First-principles data

Compound	Space group	System	Functional	Result	experiment
polycrystal of Al + 0.3% Ca with 46 nm grains separated by Σ5(310) boundaries	-	-	PBE segregation energy in McLean's isotherm	solute concentration in the bulk of the grains 0.022 at%	-
rock-salt cadmium(II) oxide	-	-	HSE	calculated Eg^dir 2.35 eV	smallest direct gap = 2.3 eV (rock salt)
Sr2MgGe2	Cmcm, No. 63	-	r²SCAN	ΔHf -0.7 eV atom⁻¹	-
inverse perovskite Ba3PbO	-	(110) face, differently terminated	r²SCAN	surface energy σ 0.8 J/m^2	-
zinc tungstate	I-4, No. 82	-	rev-vdW-DF2	calculated Eg^dir 4.83 eV	-
body-centered tetragonal zinc(II) oxide	-	-	a learned potential, on slabs that it relaxed and DFT didn't	mean surface energy γ of the equilibrium morphology (slabs relaxed by ML force field, not by DFT) 1.05 J/m^2; Wulff area fraction of the main facet family from slabs relaxed with a machine-learning potential but not with DFT 57 %; flatness of the equilibrium crystal shape from slabs relaxed with a machine-learning potential rather than DFT 1; Wulff shape elongation (MLIP-relaxed slabs, no DFT relaxation) 1.52; Wulff particle sphericity Ψ (surface slabs relaxed by a machine-learning force field, not DFT) 0.87	-
Zn2P2SeS5	P-1, No. 2	-	HSE06+D3	calculated Eg^dir 3.33 eV; volumetric mass density 3.69 g/cm³; energy above the convex hull of competing phases 3 meV atom⁻¹	-
Li2BaCaH6	P4/mmm, No. 123	-	r²SCAN	ΔHf -0.6 eV atom⁻¹	-
ScIr4In4	R-3m	-	r²SCAN	volumetric mass density 12.93 g/cm³; electronic density of states at the Fermi level N(EF) 0.502 per eV per atom	-
calcium magnesium metasilicate	P-1, No. 2	-	r²SCAN	volumetric mass density 3.05 g/cm³; energy above the convex hull of competing phases 21 meV atom⁻¹; E_coh per atom 6.19 eV atom⁻¹	CaMgSi2O6 (diopside, monoclinic, C2/c): density = 3.3 g/cm³
Mg4Ni3Si4	Pm, No. 6	-	r²SCAN	average volume per atom 15 A^3/atom	-
GaAs, doped with 10^17.9 cm⁻³ Mg, grown at 750 °C with anion share 0.5	-	-	our DFT code (r²SCAN)	decimal logarithm of the hole number density per cubic centimetre 17.85; dopant supersaturation -0.541 eV	-
sodium bismuth fluoride	I4_1/amd, No. 141	element: F, temperature: 800, vacancies: 0	PET-MAD corrected by r²SCAN, by classical dynamics	log₁₀ F tracer diffusivity (or upper bound) in the defect-free crystal at 800 K from MD with a DFT-corrected potential -5.48 cm²/s; log F-ion conductivity (or upper bound) of the defect-free crystal at 800 K -0.35 log₁₀ of S/cm	-
Si: silicon with 2 P added and 1 Si removed, structure 9bf8d1	-	-	our DFT code (PBEsol)	E − E_start -0.40 eV	-
2H-tungsten disulphide	P6_3/mmc, No. 194	-	r²SCAN+D4	total magnetic moment per atom 0.0 μB per atom	-
bcc Ta	-	-	VASP (PBEsol)	avg. surface energy 2.66 J/m^2; spread of work function values 435 meV; mean surface stress τ 2.25 N/m	-
germanium containing 10^20.02 aluminum atoms per cm³ and grown at 700 °C	-	-	HSE (25% exact exchange in Si, 33% in Ge)	acceptor ionization energy 0.00736 eV	-
α-CdSO4	Pmn21	-	r²SCAN+rVV10	volumetric mass density 4.82 g/cm³; energy above the convex hull of competing phases -111 meV atom⁻¹; E_coh per atom 4.22 eV atom⁻¹	density = 4.69 g/cm³ (rhombic)
ilmenite-type zinc metastannate	-	-	r²SCAN+rVV10	average volume per atom 11 A^3/atom	-
La2ThN3	P-3m1, No. 164	-	GGA-PBE	average volume per atom 18 A^3/atom	-
antiperovskite Li3OBr	Pm-3m	-	an optimally tuned hybrid (PBE-based)	optimally tuned short-range exact-exchange fraction 30.8 %; ⟨r²⟩ − ⟨r⟩² of the Wannier function used for tuning 3.06 Å²	-
lithium orthothiostannate	I222, No. 23	(001) face	r²SCAN+rVV10	semi-local DFT ionization potential (IP) 4.65 eV; semilocal electron affinity χ = E_vac − EC 2.68 eV	-
TiP4	C2/c, No. 15	-	r²SCAN	average volume per atom 17 A^3/atom	-
gamma-lithium metaaluminate	-	-	r²SCAN	volumetric mass density 2.63 g/cm³; energy above the convex hull of competing phases 14 meV atom⁻¹; E_coh per atom 5.67 eV atom⁻¹	density = 2.615 g/cm³ (γ)